HSEsol run on LiLaAg15Ga8Al7Se32 (P2) finished: enthalpy of formation = -0.7 eV atom⁻¹
DFT-HSE06 run on (AsH3)(H2S)3(As4S4)4 (P1) finished: calculated smallest valence-to-conduction band separation at the same k-point = 2.52 eV
DFT-r2SCAN run on CsCdIn2As3 (P42/mmc) finished: modulus of rigidity (G) = 13 GPa, elastic modulus = 36 GPa
DFT-r2SCAN run on Cs(H2S)(SeH) (Cm) finished: stabilisation energy of the self-trapped hole relative to the delocalised hole = 0.83 eV, hole polaron level depth (ε_pol − E_VBM) = 2.49 eV
DFT-r2SCAN run on SrSc3O5(132) slab (Cmcm) finished: vacuum work function = 2.6 eV
r2SCAN+rVV10 run on KSr2Cr4P4 (I4mm) finished: exfoliation energy = 26.7 meV/Å², exfoliation energy E_exf (dispersion term omitted) = 19.1 meV/Å²
DFT-r2SCAN run on RuB2 (R-3m) finished: ρ = 7.64 g/cm^3, signed distance to the hull of all other phases (positive above) = 87 meV per atom, cohesive energy (E_coh) = 6.45 eV atom⁻¹, DOS at the Fermi level = 0.51 per eV per atom [measured: RuB2 (Pmmn): density = 7.567 g/cm³ (X-ray)]
r2SCAN+rVV10 run on CdBe2Se3 (Fdd2) finished: net spin moment = 0.0 Bohr magnetons per atom
DFT-r2SCAN run on PbHg2Sc3Hf3N5(0001) slab (P3m1) finished: surface energy = 0.2 J/m^2
r2SCAN+rVV10 run on LiPd2Al(100) slab (I4/mmm) finished: surface energy = 1.6 J/m^2
DFT-r2SCAN run on NaNi12Zn2In25 (P2) finished: enthalpy of formation = -0.1 eV atom⁻¹
DFT-r2SCAN run on Sc2MoO6 (P2/c) finished: net spin moment = 0.0 Bohr magnetons per atom
DFT-r2SCAN run on LiAlC (F-43m) finished: ρ = 2.60 g/cm^3, signed distance to the hull of all other phases (positive above) = 30 meV per atom, cohesive energy (E_coh) = 4.46 eV atom⁻¹
DFT-r2SCAN run on GeSi6C7 (R3) finished: enthalpy of formation = -0.2 eV atom⁻¹
r2SCAN+U run on trilayer nickelate La4Ni3O8 finished: net spin moment = 0.0 Bohr magnetons per atom
r2SCAN+rVV10 run on SrPtO3 (Pnma) finished: average surface energy of the equilibrium crystal shape = 0.98 J/m^2, dominant facet family's share of the equilibrium crystal shape (ECS) area = 57 %, ECS flatness = 1.16, sphericity Ψ of the equilibrium particle shape = 0.81, 5 nm particle formation energy = -1.629 eV atom⁻¹
DFT-r2SCAN run on Ga9Ge2SiBiAs5 (C2) finished: modulus of rigidity (G) = 28 GPa, elastic modulus = 73 GPa
the study of doping limits (r2SCAN+rVV10, against HSE06's band edges) run on LiBaSb (P6_3/mmc) finished: n-type doping limit below the conduction band minimum = -0.49 eV
r2SCAN+rVV10 run on CoSc2SbI2(0001) slab (P3m1), spin-restricted finished: surface energy = 0.1 J/m^2
r2SCAN+rVV10 run on BeSi2Te (R3m) finished: ρ = 3.77 g/cm^3, cohesive energy (E_coh) = 4.08 eV atom⁻¹
HSE06+D3 run on In4AsP3 (I-42m) finished: net spin moment = 0.0 Bohr magnetons per atom
r2SCAN+rVV10 run on In7AlP8 (F-43m) finished: atomic volume = 25 Å^3/atom
DFT-r2SCAN run on Ag3As2O7 (P-42_1m) finished: enthalpy of formation = -0.8 eV atom⁻¹
r2SCAN+rVV10 run on Rh3GaAs2 (P2_1/m) finished: bulk modulus B0 = 172 GPa
DFT-r2SCAN run on Ba3Cu2ScInO5Te2 (Cmmm), (151) surface (remark: may be polar) finished: surface energy = 0.7 J/m^2
DFT-HSE06 run on RaTm2Se4 (Pnma) (remark: 4f levels left out) finished: calculated smallest valence-to-conduction band separation at the same k-point = 2.25 eV, bandgap calculated with spin–orbit coupling (SOC) = 2.11 eV
DFT-r2SCAN run on MgNi4In (F-43m), (100) surface (remark: on (100), with the saddle 0.06 eV below the gas) finished: r²SCAN barrier height Eb for dissociative chemisorption of gaseous NH3 = 0.00 eV
an estimate of Ce³⁺'s light (r2SCAN+U ΔSCF and a learned potential's force constants) run on LiYGaPN4 (I-4) finished: estimated Ce³⁺ Stokes shift = 0.16 eV, est. emission FWHM per band (Ce³⁺ doublet, 300 K) = 164 meV
DFT-r2SCAN run on Ba3O2(O2) (Cmcm) finished: ρ = 5.82 g/cm^3, signed distance to the hull of all other phases (positive above) = 15 meV per atom, cohesive energy (E_coh) = 4.95 eV atom⁻¹
DFT-r2SCAN run on ThZr2N4 (Pnma) finished: modulus of rigidity (G) = 97 GPa, elastic modulus = 250 GPa
DFT-r2SCAN run on benitoite (BaTiSi3O9) finished: stabilisation energy of the self-trapped hole relative to the delocalised hole = 0.73 eV, hole polaron level depth (ε_pol − E_VBM) = 2.03 eV
DFT-r2SCAN run on SrCdB8O14 (Pm) finished: modulus of rigidity (G) = 120 GPa, elastic modulus = 281 GPa